Computed values

Compound & Symmetry & System & Theory & Remark & Mean electron effective mass [electron masses] \\
\hline
Ba₂ScNbO₆ & Pmm2 & -1.2% biaxial strain in the (010) plane & DFT-PBEsol & doubtful & 0.80 \\